## G-phase Ta6Fe16Si7
DFT-r2SCAN results
tantalum 5d occupation number per atom: 4.1
barycentre of the filled part of the Ta 5d band referenced to the Fermi energy: -2.47 eV
iron 3d occupation number per atom: 6.8
barycentre of the filled part of the Fe 3d band referenced to the Fermi energy: -2.69 eV
silicon 3p occupation number per atom: 3.2
barycentre of the filled part of the Si 3p band referenced to the Fermi energy: -4.54 eV

## BaNi2Bi2 (No. 12)
DFT-r2SCAN results
barium 5p occupation number per atom: 6.0
barycentre of the filled part of the Ba 5p band referenced to the Fermi energy: -13.95 eV
nickel 3d occupation number per atom: 9.0
barycentre of the filled part of the Ni 3d band referenced to the Fermi energy: -1.53 eV
bismuth 6s occupation number per atom: 1.8
barycentre of the filled part of the Bi 6s band referenced to the Fermi energy: -11.26 eV

## Ni2Pd5Pt2 (No. 12)
DFT-r2SCAN results
nickel 3d occupation number per atom: 8.6
barycentre of the filled part of the Ni 3d band referenced to the Fermi energy: -2.18 eV
palladium 4d occupation number per atom: 9.3
barycentre of the filled part of the Pd 4d band referenced to the Fermi energy: -2.87 eV
platinum 5d occupation number per atom: 9.0
barycentre of the filled part of the Pt 5d band referenced to the Fermi energy: -3.14 eV

## Ba5GaAl5 (No. 187)
DFT-r2SCAN results
aluminum 3p occupation number per atom: 2.6
barycentre of the filled part of the Al 3p band referenced to the Fermi energy: -2.21 eV